Simulation summary

ordered CdSe0.5S0.5 (P-4m2), neutral Cd monovacancy (next to 4 Se), supercell of 24 atoms
functional: GGA-PBE
remark: doubtful
theoretical maximum gap around the Fermi energy: 0.861 eV

WS2 (P63/mmc), sheet, 2 layers
functional: PBE+D3(BJ)
cleavage energy E_cl: 0.58 J m⁻²

TaWS2Se2 (P3m1), neutral Ta-on-W antisite, 24-atom cell
functional: PBE+D3(BJ)
electronic density of states near the Fermi level (within about 0.4 eV): 0.474 states/eV per atom

WHfSTe3 (P3m1), Ta substituting for Hf, 1 in 4
functional: optB88-vdW
electronic density of states near the Fermi level (within about 0.4 eV): 0.477 states/eV per atom

InGaScAlO6 (Cm)
functional: revPBE
formation energy from the elements: -2.33 eV per atom

La2Y2Lu2O9 (P3m1), neutral Lu-on-La antisite (site 2 of 2), 45-atom cell
functional: HSE06@PBE
theoretical maximum gap around the Fermi energy: 5.615 eV
theoretical energy separation between the highest filled and lowest empty states: 5.615 eV

B20 NiSi(001) surface (P2_13), d_slab = 4.5 Å
functional: LDA
remark: doubtful: the average over energy may be far from the value at the Fermi level itself, and can even change the other way
electronic density of states near the Fermi level (within about 0.2 eV): 0.322 states/eV per atom

Ga6AsP2Sb3 (P31m)
functional: r²SCAN
electronic density of states near the Fermi level (within about 0.4 eV): 0.043 states/eV per atom